The neutral point defect Vac(Ta) (site 1 of 2) in TaSi2C3 [Cm, No. 8] (36-site supercell) was studied in HISS+SOC, where its N(E) within ~0.4 eV of EF equals 0.116 states/eV per atom.
Within SOGGA, Zr8CN2(0 0 1) [C2/m, No. 12] (film thickness 4.9 Å) is found to have a vacuum work function of 3.8 eV.
Within r2SCAN, RuTa5(1 1 0) [P4/mmm, No. 123] (film thickness 4.5 Å) is found to have an E_surf of 2.7 J/m2.
Within r2SCAN, ZnO(11-20) [R3m, No. 160] (film thickness 9.7 Å) (remark: doubtful: the cell isn't fully relaxed) is found to have an E_surf of 1.2 J/m2.
Within r2SCAN, the point defect Si(Al) in AlZn2AgLa4 [R-3m, No. 166] (substituted fraction x = 1/4) is found to have a N(E) within ~0.4 eV of EF of 0.900 states/eV per atom.
paraelectric Al2BaO4 was studied in SevenNet-0+D3(BJ) (machine-learned potential), where its enthalpy of formation equals -3.1 eV per atom. As measured, Al2BaO4 (hexagonal, P63) has a formation enthalpy of -2324.2 kJ/mol (298 K).
Te substituting for Se (site 3 of 4) in a sheet of PtSSe (1 in 12) was studied in r2SCAN+SOC (remark: doubtful: it includes the strain energy of another functional's geometry), where its substitution energy E_sub equals 0.2 eV.
The neutral point defect Vac(As) (site 4 of 8) in Al3GaAs4 [P3m1, No. 156] (64-site supercell) was studied in BEEF-vdW, where its maximum spin magnetic moment on a single atom equals 0.058 Bohr magnetons.
The (100) surface of MnNi4Ge [C2/m] (7.5 Å film) was studied in HSEsol, where its N(E) within ~0.2 eV of EF equals 0.213 states/eV per atom, its spin polarisation near the Fermi level equals -16.16 % and its maximum spin magnetic moment on a single atom equals 3.896 Bohr magnetons.
CoTi3Zr3Se2 [P-62m, No. 189] was studied in LDA, where its N(E) within ~0.4 eV of EF equals 0.826 states/eV per atom.
The point defect C(N) (site 2 of 4) in GaScY6N8 [R-3m, No. 166] (substituted fraction x = 1/24) was studied in r2SCAN, where its calculated electronic gap between occupied and empty levels equals 0.116 eV.
Within r2SCAN-L, GaBP2 [Cmmm, No. 65] is found to have an electron effective mass m* of 0.24 m0.